Formula, Symmetry, System, Theory, Remark, Result, lab value
brookite (TiO2), -, -0.8% biaxial strain parallel to (010), GFN1-xTB (tight binding), -, "hole conductivity effective mass (directional harmonic mean) 2.824 m0; ΔE vs. the undeformed cell 0.998 meV per atom; average in-plane normal stress (+ tensile, − compressive) -2.061 GPa", "unstrained TiO2 (anatase, I41/amd): hole mass = 0.8 m_e"
B6N5P, No. 146, -1.2% biaxial strain parallel to (0001), revPBE, -, hole conductivity effective mass (directional harmonic mean) 0.775 m0, -
LiBiBr4, -, "ultrathin sheet, in-plane ε_xx = ε_yy = -0.5%", GLLB-SC, doubtful, hole conductivity effective mass (directional harmonic mean) 1.075 m0, -
WMoS4, No. 51, under 2 GPa pressure, GFN1-xTB (tight binding), -, hole conductivity effective mass (directional harmonic mean) 0.754 m0, -
h-BN, -, uniaxially strained by -0.8% along [1-100], rev-vdW-DF2, doubtful, hole conductivity effective mass (directional harmonic mean) 0.964 m0, -
SrAl2HfO6, No. 44, -0.8% biaxial strain parallel to (001), GGA-PBE, doubtful, hole conductivity effective mass (directional harmonic mean) 1.196 m0, -
ZrSeS, No. 156, -, r²SCAN, -, hole conductivity effective mass (directional harmonic mean) 0.345 m0, -
KBaZrNbO6, F-43m, on the lattice of KBaTiNbO6, r²SCAN, doubtful, hole conductivity effective mass (directional harmonic mean) 1.336 m0, -
GeSi3O8, No. 47, under 10 GPa pressure, DFT-LDA, -, hole conductivity effective mass (directional harmonic mean) 1.211 m0, -
InGaO3, No. 148, +0.5% biaxial strain parallel to (0001), GGA-PBEsol, -, "hole conductivity effective mass (directional harmonic mean) 1.928 m0; ΔE vs. the undeformed cell 0.569 meV per atom; average in-plane normal stress (+ tensile, − compressive) 1.853 GPa", -
Ca2TiSiO6, P4/mmm, "+1% uniaxial strain along [110], other dimensions held", GGA-PBE, doubtful, hole conductivity effective mass (directional harmonic mean) 1.091 m0, -
Mg2InAl3O8, R-3m, -, GGA-PBEsol, doubtful, hole conductivity effective mass (directional harmonic mean) 1.721 m0, -
MgZn4O5, No. 44, uniaxially strained by -1.2% along [010], r²SCAN, doubtful, hole conductivity effective mass (directional harmonic mean) 0.697 m0, -
ZrCl4, No. 13, uniaxially strained by -3% along [100], PBE+D3(BJ), doubtful, hole conductivity effective mass (directional harmonic mean) 1.901 m0, -
In2GaAl2P5, No. 8, +1.5% biaxial strain parallel to (100), GGA-PBEsol, -, "hole conductivity effective mass (directional harmonic mean) 0.244 m0; ΔE vs. the undeformed cell 4.525 meV per atom; average in-plane normal stress (+ tensile, − compressive) 2.184 GPa", -
Ga4Al4P7Sb, No. 6, -, GGA-PBE, -, hole conductivity effective mass (directional harmonic mean) 0.239 m0, -
ferroelectric LiNbO3, No. 161, +0.8% biaxial strain parallel to (10-10), GGA-PBEsol, -, "hole conductivity effective mass (directional harmonic mean) 1.853 m0; ΔE vs. the undeformed cell 0.803 meV per atom; average in-plane normal stress (+ tensile, − compressive) 1.912 GPa", -
InBAlAs3, No. 8, -, PBE+D3(BJ), -, hole conductivity effective mass (directional harmonic mean) 0.124 m0, -
Ga2SeS, -, "sheet, +1% biaxial strain in its plane", r²SCAN, doubtful, hole conductivity effective mass (directional harmonic mean) 3.117 m0, -
HfSiC2, No. 160, uniaxially strained by +0.5% along [1-100], GGA-PBE, doubtful, hole conductivity effective mass (directional harmonic mean) 1.127 m0, -
PbGeSi2O8, No. 156, -, revTPSS, -, hole conductivity effective mass (directional harmonic mean) 2.729 m0, -
pyrophanite (MnTiO3), No. 148, -, GGA-PBEsol, not the ground state; doubtful, hole conductivity effective mass (directional harmonic mean) 2.071 m0, -
In8Te3Se3S2, Pm, -, PBE+D3(BJ), doubtful: the gap is so narrow that the bands may be inverted, hole conductivity effective mass (directional harmonic mean) 0.109 m0, -
CsInP2S6, Imm2, -, GGA-PBEsol, doubtful, hole conductivity effective mass (directional harmonic mean) 0.920 m0, -
SnGeSi2O8, No. 156, -, GGA-PBE, -, hole conductivity effective mass (directional harmonic mean) 2.164 m0, -
Ca2BiTaO6, No. 87, under 8 GPa pressure, DFT-LDA, -, hole conductivity effective mass (directional harmonic mean) 0.451 m0, -
perovskite RbMnF3, No. 221, +2% biaxial strain parallel to (001), GGA-PBEsol, doubtful, hole conductivity effective mass (directional harmonic mean) 2.854 m0, -
Pb3HfTi2O9, No. 99, -, LDA+U, -, hole conductivity effective mass (directional harmonic mean) 0.480 m0, -
Sr2CaHf3O9, P4/mmm, at 4.5 GPa, DFT-LDA, doubtful, hole conductivity effective mass (directional harmonic mean) 1.206 m0, -
BaTi2O5, No. 12, +1.5% biaxial strain parallel to (001), GGA-PBE, -, "hole conductivity effective mass (directional harmonic mean) 3.096 m0; ΔE vs. the undeformed cell 3.791 meV per atom; average in-plane normal stress (+ tensile, − compressive) 3.203 GPa", -
MoSSe, -, "ultrathin sheet, uniaxial strain ε_yy = +0.8%, y in-plane and ⊥ shortest lattice vector", GGA-PBE, doubtful, hole conductivity effective mass (directional harmonic mean) 4.157 m0, -
SnSiGe2O8, No. 10, -, GGA-PBE, -, hole conductivity effective mass (directional harmonic mean) 1.492 m0, -